Formula	Space group	Case	Functional	Remark	E_form [eV]
BaB6	R-3m	neutral C interstitial, under +3% of biaxial strain in the (111) plane, 28-atom cell, Ba-rich	SevenNet-l3i5 (machine-learned potential)	-	2.82
InTe	Fm-3m	neutral missing indium atom (V_In), 32-atom cell, In-rich	PBEsol	-	0.51
HgMnO3	Pm-3m	neutral Hg-on-Mn antisite, 40-atom cell, from the pure elements	r2SCAN	-	9.23
CoCuSn2	P-3m1	neutral missing cobalt atom (V_Co), 36-atom cell, from the pure elements	r2SCAN	-	0.06
ordered Mo0.5W0.5Se2	P-3m1	neutral antisite selenium on the molybdenum sublattice (Se_Mo), 36-atom cell, from the pure elements	vdW-DF	doubtful: it includes the strain energy of another functional's geometry	5.81
ordered Hf0.5Zr0.5N	P-3m1	neutral missing nitrogen atom (V_N) (next to 6 Zr), 32-atom cell, from the pure elements	SevenNet-l3i5 (machine-learned potential)	-	3.29
WMoN2	P3m1	neutral W vacancy (site 1 of 2), 32-atom cell, from the pure elements	MACE-MPA-0 (machine-learned potential)	-	-0.10
ZrSnS2Se2	P3m1	neutral Zr-on-Sn antisite, 24-atom cell, from the pure elements	PET-OMat-S+D3(BJ) (machine-learned potential)	-	-2.70
ScAl2InO6	R3	neutral antisite indium on the scandium sublattice (In_Sc), 40-atom cell, from the pure elements	r2SCAN	-	5.05
GeSi2N4	R3m	neutral antisite silicon on the germanium sublattice (Si_Ge) (6-fold site), 28-atom cell, from the pure elements	MACE-MPA-0 (machine-learned potential)	-	-2.79
ordered Ge1.5Si1.5N4	Imm2	neutral antisite germanium on the silicon sublattice (Ge_Si) (6-fold site), 28-atom cell, from the pure elements	PET-OMat-S (machine-learned potential)	-	2.58
ordered Mg0.2Cd0.8Se	Cm	neutral antisite magnesium on the cadmium sublattice (Mg_Cd) (site 3 of 4), 30-atom cell, from the pure elements	revPBE+D3	doubtful: it includes the strain energy of another functional's geometry	-1.26
La4Y2O9	P-1	neutral missing oxygen atom (V_O) (site 5 of 5), 30-atom cell, from the pure elements	SevenNet-0+D3(BJ) (machine-learned potential)	-	6.37
Ta3Mn3Sb2	Pmm2	neutral Mn-on-Sb antisite (site 1 of 2), 32-atom cell, from the pure elements	MACE-MPA-0 (machine-learned potential)	-	0.39
MgPbO2	P4mm	neutral missing magnesium atom (V_Mg) (site 3 of 3), 24-atom cell, from the pure elements	PET-MAD-S 1.6 (machine-learned potential)	doubtful: it includes the strain energy of another functional's geometry	7.40
ordered Ta0.25Nb0.75N	Pmm2	neutral missing nitrogen atom (V_N) (next to 5 Nb and 1 Ta), 32-atom cell, from the pure elements	PET-OMAD-S (machine-learned potential)	-	2.28
MgGeO3	R32	neutral missing germanium atom (V_Ge), 40-atom cell, from the pure elements	PBE	doubtful: it includes the strain energy of another functional's geometry	9.90
Si5C	P-6m2	neutral missing carbon atom (V_C), 36-atom cell, Si-rich	PET-OMat-S (machine-learned potential)	-	1.00
Li16Nb2N8O	R-3	neutral interstitial lithium (Li_i), 27-atom cell, from the pure elements	PBEsol	doubtful: it includes the strain energy of another functional's geometry	2.19
ordered Hf0.5Zr0.5SeTe	P3m1	neutral missing zirconium atom (V_Zr), 24-atom cell, from the pure elements	r²SCAN+D3(BJ)	doubtful: the cell, or its vacuum, may be too small for this result	5.47
HfSiSe	P4/nmm	neutral antisite silicon on the selenium sublattice (Si_Se), under -1% of biaxial strain in the (001) plane, 24-atom cell, from the pure elements	rSCAN	doubtful: it includes the strain energy of another functional's geometry	2.60
PbSnTe2	Cmmm	neutral antisite lead on the tin sublattice (Pb_Sn), under -1% of biaxial strain in the (110) plane ({100} on the underlying cubic axes), 32-atom cell, from the pure elements	PBEsol	-	-0.16
ordered AlP0.5As0.5	Cm	neutral missing phosphorus atom (V_P) (site 3 of 3), 36-atom cell, from the pure elements	PW91	doubtful: it includes the strain energy of another functional's geometry	3.96
Sn2SSe	R-3m	neutral S vacancy, 32-atom cell, from the pure elements	PBE	doubtful: it includes the strain energy of another functional's geometry	1.86
ordered Mo0.75W0.25S1.25Se0.75	P3m1	neutral antisite sulfur on the selenium sublattice (S_Se) (site 2 of 3), 36-atom cell, from the pure elements	LDA	doubtful: it includes the strain energy of another functional's geometry	-0.86
PtPdSi2	Pmn21	neutral missing silicon atom (V_Si) (site 1 of 2), 32-atom cell, from the pure elements	PET-OMat-S (machine-learned potential)	-	1.00
WMoS4	R3m	neutral S vacancy (site 4 of 4), 24-atom cell, from the pure elements	PBE+D3(BJ)	-	3.31
chalcopyrite MgSiN2	I-42d	neutral interstitial nitrogen (N_i), 32-atom cell, from the pure elements	r2SCAN	-	4.26
perovskite KMgF3	Pm-3m	neutral lithium at an interstitial site (Li_i), 40-atom cell, from the pure elements	r2SCAN	-	3.80
ordered Sn0.2Si0.8	Cm	neutral missing tin atom (V_Sn) (site 1 of 2), 30-atom cell, Si-rich	SCAN	doubtful: it includes the strain energy of another functional's geometry	3.35
GaAl5N6	Cm	neutral antisite gallium on the aluminum sublattice (Ga_Al) (site 3 of 5), 36-atom cell, from the pure elements	PW91	doubtful: it includes the strain energy of another functional's geometry	2.00
rock-salt MgS	Fm-3m	neutral Li interstitial, 32-atom cell, S-rich	WC	doubtful: it includes the strain energy of another functional's geometry	1.79